## LaRhBN (space group P4/nmm)
SCAN+rVV10 results
density of states within about 0.4 eV of the Fermi level: 0.192 states/eV per atom

## SrPd4In (space group F-43m), neutral Sr-on-In antisite, 24-atom cell
BEEF-vdW results
density of states within about 0.4 eV of the Fermi level: 0.466 states/eV per atom

## Ba2Cd2As3 (space group C2/m)
PBEsol results
calculated gap between filled and empty levels: 0.046 eV

## BaAl$_2$Ti$_2$O$_8$ (barium aluminum titanium oxide) (space group P$\bar{3}$)
SevenNet-l3i5 (machine-learned potential) results
formation energy: -3.08 eV/atom

## TiVO$_4$ (titanium vanadium oxide) (space group Pmma), (100)-oriented surface, d$_{slab}$ = 7.6 Å
BEEF-vdW results
work function: 5.22 eV

## La-Al-Sn compound La$_3$Al$_2$Sn$_2$ (space group Immm), (100)-oriented surface, d$_{slab}$ = 11.0 Å
WC results
remark: doubtful: it includes the strain energy of another functional's geometry
surface energy: 1.15 J/m2

## Mg-Zr-Cu compound MgZr$_4$Cu (space group P4/mmm), (110)-oriented surface, d$_{slab}$ = 8.8 Å
HISS results
calculated band gap: 0.00 eV

## W-Mo-Cr compound W$_2$Mo$_8$Cr (space group C2/m), (001)-oriented surface, d$_{slab}$ = 13.4 Å
HSE06 results
calculated band gap: 0.00 eV

## Al$_4$NP$_3$ (space group Cm), substitutional germanium impurity at the aluminum site (GeAl) (site 3 of 4), 1/16 substitution
r²SCAN+SOC results
remark: doubtful: it includes the strain energy of another functional's geometry
substitution energy: 2.52 eV

## Hf-Au-Ag compound HfAuAg (space group P4/nmm), (100)-oriented surface, d$_{slab}$ = 10.3 Å
TM results
remark: doubtful: it includes the strain energy of another functional's geometry
surface energy: 1.97 J/m2

## ordered In$_{0.75}$Al$_{0.25}$Sb (space group Cm), substitutional germanium impurity at the antimony site (GeSb) (site 6 of 8), 1/16 substitution
PBEsol results
remark: doubtful: it relaxed to a cell whose proportions differ from the given one's by over 8%
calculated gap between filled and empty levels: 0.000 eV

## Sc-Fe-Ir compound Sc$_2$Fe$_3$Ir (space group P6$_3$/mmc), substitutional chromium impurity at the iron site (CrFe), 1/18 substitution
PBEsol results
remark: doubtful
density of states within about 0.4 eV of the Fermi level: 0.954 states/eV per atom
spin polarisation near the Fermi level: -3.54 %
net spin moment of the cell: 2.519 μB
largest spin moment on one atom: 1.453 μB

## Ag$_3$Br$_2$Cl$_2$ (space group P$\bar{1}$), substitutional iodine impurity at the bromine site (IBr), 1/10 substitution
BEEF-vdW results
remark: doubtful: it includes the strain energy of another functional's geometry
substitution energy: 0.19 eV

## Sr$_2$ScZrO$_6$ (strontium scandium zirconium oxide) (space group C2/m), substitutional fluorine impurity at the oxygen site (FO) (3-fold site), 1/18 substitution
LDA results
remark: doubtful: it includes the strain energy of another functional's geometry
substitution energy: -3.41 eV

## Heusler NbCo2Al (space group Fm-3m), (110) surface, 8.3 Å film
PBEsol results
surface energy: 2.33 J/m2

## ordered Sn$_{0.375}$Si$_{0.125}$Ge$_{0.5}$ (space group Amm2)
LDA results
density of states within about 0.4 eV of the Fermi level: 0.099 states/eV per atom

## Li$_2$Sn$_2$Se$_3$ (lithium tin selenide) (space group P$\bar{1}$)
LDA results
calculated gap between filled and empty levels: 0.082 eV

## ScPd$_5$Si (scandium palladium silicide) (space group P4/mmm), substitutional indium impurity at the silicon site (InSi), 1/4 substitution
r2SCAN results
density of states within about 0.4 eV of the Fermi level: 0.248 states/eV per atom

## LaBi2O4I (space group P4/mmm), neutral Xe interstitial, 32-atom cell, from the pure elements
r²SCAN+SOC results
remark: doubtful: it includes the strain energy of another functional's geometry
formation energy: 6.44 eV

## ThAu2In, (110) film, about 12 Å thick
BEEF-vdW results
work function: 4.16 eV

## La-Mn-Al compound LaMn$_4$Al$_8$ (space group C2/m), substitutional lead impurity at the aluminum site (PbAl) (10-fold site), 1/16 substitution
r2SCAN results
remark: not the ground state
substitution energy: 1.50 eV

## Zr-Pd-Al compound Zr$_3$Pd$_2$Al (space group P4/mmm), substitutional yttrium impurity at the zirconium site (YZr) (next to 4 Al, 4 Pd and 4 Zr), 1/12 substitution
r²SCAN+SOC results
density of states within about 0.4 eV of the Fermi level: 0.873 states/eV per atom

## MoN (molybdenum nitride) (space group P3m1), substitutional tin impurity at the molybdenum site (SnMo), 1/18 substitution
optPBE-vdW results
remark: doubtful: it includes the strain energy of another functional's geometry
substitution energy: 3.31 eV

## ordered Cd$_{0.75}$Zn$_{0.25}$Te$_{0.5}$Se$_{0.5}$ (space group C2)
optB88-vdW results
calculated band gap: 0.62 eV